DFT results

When ZrTi2O (Cmmm) (strained +3.6% in shear between [001] and [100]) is calculated with PBE, the mean distance to the nearest neighbour is 2.235 Å, the shortest distance from Ti to its first shell of neighbours is 2.078 Å and the longest distance from Ti to its first shell of neighbours is 2.105 Å.
When a nanosheet of PbO (lead(II) oxide) (uniaxially strained by +0.5% along a shortest lattice vector) is calculated with PBEsol, the mean distance to the nearest neighbour is 2.316 Å, the height between the outermost atoms is 2.397 Å, the shortest distance from Pb to its first shell of neighbours is 2.316 Å, the longest distance from Pb to its first shell of neighbours is 2.321 Å and the transverse strain in the plane is -0.509 %.
We ran PBE on SrAs2O6 (P-31m) (lattice fixed to that of CaAs2O6) and found that its mean distance to the nearest neighbour is 1.918 Å and its mean distance from the Sr site to its 6 nearest neighbours is 2.439 Å.
We ran PBE on ScGaO3 (R3c) (lattice fixed to that of ScAlO3) and found that its mean distance to the nearest neighbour is 1.930 Å and its mean distance from the Ga site to its 6 nearest neighbours is 1.978 Å.
We ran PBE on a nanosheet of WMoTe4 (ε_biax = +1.2% in plane) and found that its mean distance to the nearest neighbour is 2.747 Å, its height between the outermost atoms is 3.595 Å, its shortest distance from Te to its first shell of neighbours is 2.746 Å and its longest distance from Te to its first shell of neighbours is 2.750 Å.
We ran PBE on MgCdZn3O5 (R3m) (+3% equibiaxial strain in (10-10), other strain components zero) and found that its mean distance to the nearest neighbour is 2.052 Å, its shortest distance from Cd to its first shell of neighbours is 2.213 Å and its longest distance from Cd to its first shell of neighbours is 2.293 Å.
We ran LDA on Al2NP (P-4m2) (lattice fixed to that of Ga2NP) and found that its mean distance to the nearest neighbour is 2.070 Å and its mean distance from the Al site to its 4 nearest neighbours is 2.147 Å.
We ran PBEsol on Lu2CoAl8 (P4/mmm) (strained +0.75% in shear between [100] and [001]) and found that its mean distance to the nearest neighbour is 2.700 Å, its shortest distance from Co to its first shell of neighbours is 2.431 Å and its longest distance from Co to its first shell of neighbours is 2.443 Å.
When Ag2TaSbO6 (R-3) (strained +1.8% in shear between [1-100] and [0001]) is calculated with PBE, the mean distance to the nearest neighbour is 2.086 Å, the shortest distance from Sb to its first shell of neighbours is 2.005 Å and the longest distance from Sb to its first shell of neighbours is 2.023 Å.
When a nanosheet of ZrSnS4 (+2.4% in-plane uniaxial strain perpendicular to the shortest lattice vector, other dimensions fixed) is calculated with r2SCAN, the mean distance to the nearest neighbour is 2.560 Å, the height between the outermost atoms is 2.863 Å, the shortest distance from S to its first shell of neighbours is 2.558 Å and the longest distance from S to its first shell of neighbours is 2.654 Å.
When a nanosheet of ZnTe (zinc telluride) is calculated with PBEsol, the mean distance to the nearest neighbour is 2.680 Å, the height between the outermost atoms is 3.349 Å, the lattice constant a is 4.185 Å and the mean distance from the Zn site to its 8 nearest neighbours is 2.820 Å.
When PbBiO2Cl (Cmcm) (+6.75% shear strain between [010] and [001]) is calculated with PBE, the mean distance to the nearest neighbour is 2.474 Å, the shortest distance from Bi to its first shell of neighbours is 2.239 Å and the longest distance from Bi to its first shell of neighbours is 2.257 Å.
We ran PBE on TaNbCN (R3m) (+6.75% shear strain between [1-100] and [0001]) and found that its mean distance to the nearest neighbour is 2.158 Å, its shortest distance from Nb to its first shell of neighbours is 2.165 Å and its longest distance from Nb to its first shell of neighbours is 2.414 Å.
When CuSe (copper(II) selenide) (P6_3mc) is calculated with PBEsol, the mean distance to the nearest neighbour is 2.333 Å, the lattice constant a is 3.727 Å, the lattice constant c is 6.540 Å and the mean distance from the Cu site to its 4 nearest neighbours is 2.343 Å.
When cubic silver tantalate (lattice fixed to that of KTaO3) is calculated with PBE, the mean distance to the nearest neighbour is 2.181 Å and the mean distance from the Ag site to its 12 nearest neighbours is 2.849 Å.
When Hf4CN3 (Cmmm) (+1.5% strain along [010], no Poisson relaxation) is calculated with PBEsol, the mean distance to the nearest neighbour is 2.258 Å, the shortest distance from N to its first shell of neighbours is 2.261 Å and the longest distance from N to its first shell of neighbours is 2.321 Å.
We ran PBE on Mg2ZnSTe2 (P3m1) (lattice fixed to that of Cd2ZnSTe2) and found that its mean distance to the nearest neighbour is 2.642 Å and its mean distance from the Mg site to its 4 nearest neighbours is 2.756 Å.
When Ba4Zr2SnPbO12 (I4/mmm) (+2.25% shear strain between [110] and [001]) is calculated with PBEsol, the mean distance to the nearest neighbour is 2.243 Å, the shortest distance from Ba to its first shell of neighbours is 2.918 Å and the longest distance from Ba to its first shell of neighbours is 2.996 Å.
We ran PBEsol on Ag3SbO3 (I-43m) (on the lattice of Na3SbO3) and found that its mean distance to the nearest neighbour is 2.159 Å and its mean distance from the Ag site to its 5 nearest neighbours is 2.440 Å.
When a sheet of TiSSe (on the lattice of SnSSe) is calculated with PBE, the mean distance to the nearest neighbour is 2.540 Å, the height between the outermost atoms is 2.689 Å and the mean distance from the Ti site to its 6 nearest neighbours is 2.570 Å.
When W2S3Se (P3m1) (lattice fixed to that of Ge2S3Se) is calculated with rev-vdW-DF2, the mean distance to the nearest neighbour is 2.483 Å and the mean distance from the W site to its 6 nearest neighbours is 2.494 Å.
We ran PBEsol on TiPdSi2 (P21/m) (+1.2% shear strain between [001] and [010]) and found that its mean distance to the nearest neighbour is 2.419 Å, its shortest distance from Ti to its first shell of neighbours is 2.554 Å and its longest distance from Ti to its first shell of neighbours is 2.737 Å.
We ran LDA on CsPt2Se3 (R-3m) (+2% equibiaxial strain in (10-10), other strain components zero) and found that its mean distance to the nearest neighbour is 2.623 Å, its shortest distance from Se to its first shell of neighbours is 2.437 Å and its longest distance from Se to its first shell of neighbours is 2.521 Å.
We ran PBE on Ga8N5P3 (P3m1) (+3% equibiaxial strain in (0001), other strain components zero) and found that its mean distance to the nearest neighbour is 2.087 Å, its shortest distance from P to its first shell of neighbours is 2.280 Å and its longest distance from P to its first shell of neighbours is 2.426 Å.